Computed values

In2Al2PSb3 in R3m / PET-OMAD-S (machine-learned potential) (remark: without LO-TO splitting) / highest-frequency Γ mode without LO–TO splitting 410 cm⁻¹
C20H8F2Mn2O8S2 in P-1 / LDA+U (remark: doubtful) / direction-averaged hole mass mh (harmonic mean) 3.845 m₀